Calculated properties

Calculations on a single F atom inserted into amorphous W₄N (individual cell, highest-lying saddle on the easiest path for long-range transport, W at 2.05, 2.07, 2.50 Å, zero-point vibrational energy omitted) with PBEsol on rescaled r2SCAN geometries (remark: not checked against measurements; a most stable site has a host atom moved to another place, and a lower one may have been missed; an unconverged hop may be higher; for H in metallic glasses such barriers are mostly above the measured ones; a learned potential made the glass) yield an activation energy of diffusion of 2.49 eV.
Calculations on a single C atom inserted into amorphous W₃₆Si₁₄N₅₀ (averaged over supercells, no ZPE correction) with r²SCAN (remark: not checked against measurements; a cell of the glass isn't fully settled; the settled glass's own saddles weren't calculated, which makes the barrier unsure; a most stable site has a host atom moved to another place, and a lower one may have been missed; the glass itself settled at a site, which makes this unsure; the glass itself settled at a saddle, which makes this unsure; leaves out a cell with no converged saddle; for H in metallic glasses such barriers are mostly above the measured ones; a learned potential made the glass) yield an activation energy of diffusion of 3.59 eV.
Calculations on an extra F atom in amorphous Ti42Si8N50 (in one cell, at the highest saddle of the easiest endless path, with nearby atoms Ti 2.01, Ti 2.03, Ti 2.07, N 2.30, Ti 2.49 Å away, without zero-point energy) with RPBE on rescaled r2SCAN geometries (remark: not checked against measurements; a most stable site has a host atom moved to another place, and a lower one may have been missed; for H in metallic glasses such barriers are mostly above the measured ones; a learned potential made the glass) yield an activation energy of diffusion of 2.65 eV.
With r²SCAN, we obtain for a single N atom inserted into amorphous TiN (one amorphous cell, bottleneck saddle of the minimum-barrier percolation path, N 1.72 Å, Ti 1.92 Å, Ti 2.04 Å, Ti 2.14 Å nearby, zero-point energy excluded) (remark: not checked against measurements; a most stable site has a host atom moved to another place, and a lower one may have been missed; exchange with the host's own atoms wasn't searched, and may be easier; for H in metallic glasses such barriers are mostly above the measured ones; a learned potential made the glass) an activation energy of diffusion of 3.37 eV.
Calculations on a single Cl atom inserted into amorphous TiSi (in one cell, at the highest saddle of the easiest endless path, with nearby atoms Ti 2.27, Ti 2.32, Ti 2.34, Ti 2.51, Si 2.60 Å away, without zero-point energy) with RPBE on rescaled r2SCAN geometries (remark: not checked against measurements; a site's energy may be too low, if the glass itself settled; a most stable site has a host atom moved to another place, and a lower one may have been missed; for H in metallic glasses such barriers are mostly above the measured ones; a learned potential made the glass) yield an activation energy of diffusion of 2.55 eV.
Calculations on an extra O atom in amorphous Ta4N5 (in one cell, at the highest saddle of the easiest endless path, with nearby atoms Ta 1.96, Ta 1.96, Ta 2.07 Å away, without zero-point energy) with r²SCAN (remark: not checked against measurements; a most stable site has a host atom moved to another place, and a lower one may have been missed; for H in metallic glasses such barriers are mostly above the measured ones; a learned potential made the glass) yield an activation energy of diffusion of 3.37 eV.